Computed values

Compound & System & Method & Remark & Result \\
\hline
baddeleyite-type hafnium oxide & C atom occupying an O lattice site paired with a vacant O site, on O bonded to 3 Hf at 2.08 Å on average and O bonded to 3 Hf at 2.08 Å on average, magnetization 1 μB per cell at charge +3 and 0 μB per cell at charge +2, not the lowest-energy form at charge +2 & DD-r²SCAN & it has rearranged away from the named sites; one charge is never the lowest (negative U); the host also self-traps holes; such values missed their lab check & PL band width W(0 K) for hole capture by the +2 state 0.53 eV \\
Ti(OSiH₃)₂(OH)-OSiH₃ + HF₂⁻ reaction in water (Ti–O bond breaking, Ti silicate cluster model) & 3 added explicit waters, c(etchant) = 1 mol/L, via initial addition of the new group to the metal & ωB97M-V/SMD//B3LYP-D4 & this method missed its lab check; rough, as its top isn't a saddle; the metal has fewer neighbors than in many solids, so may react far more easily than its film; the metal may hold too few waters; ωB97M-V's barriers on metals are below measured ones; forms with a further bridge, which can be much lower, were left out & in vacuo electronic energy contribution to the free energy of activation at 25 °C 60.6 kJ mol⁻¹; continuum solvation component of the Gibbs free energy barrier at 25 °C -11.9 kJ mol⁻¹; zero-point vibrational energy (ZPVE) contribution to the Gibbs energy of activation at 25 °C -4.2 kJ mol⁻¹; thermal enthalpy correction to ΔG‡ (excluding ZPE) at 25 °C -1.8 kJ mol⁻¹; contribution of the entropy of activation to ΔG‡ at 25 °C (−TΔS‡) 2.7 kJ mol⁻¹ \\